| Compound | Space group | System | Theory | Remark | Result |
|---|---|---|---|---|---|
| monoclinic HfO2 | P21/c | F on O's site next to a vacancy of O, on the O site with 4 Hf neighbours at a mean 2.20 Å and the O site with 3 Hf neighbours at a mean 2.08 Å, net spin 1 μB at charge 0 and 0 μB at charge -1 | HISS | such barriers missed their lab check, and real ones can be far lower | classical activation energy for electron capture at charge 0, from the CC diagram 0.03 eV; Marcus barrier for electron capture in charge state 0 0.03 eV |
| diamond cubic Si | Fd-3m | As on Si's site next to C on Si's site, net spin 0 μB at charge +1 and 1 μB at charge 0 | HISS | the pair isn't bound at some charges; such barriers missed their lab check, and real ones can be far lower | classical barrier for hole capture at charge state 0 (configuration-coordinate diagram) 0.00 eV |
| β-Si3N4 | P63/m | Re on Si's site, net spin 1 μB at charge 0 and 0 μB at charge -1 | r²SCAN | from an extrapolated curve; such barriers missed their lab check, and real ones can be far lower | classical barrier for hole capture at charge state -1 (configuration-coordinate diagram) 2.12 eV |
| wurtzite GaN | P63mc | vacancy of N, net spin 0 μB at charge +1 and 1 μB at charge 0 | HISS | such barriers missed their lab check, and real ones can be far lower | classical barrier for hole capture at charge state 0 (configuration-coordinate diagram) 2.50 eV |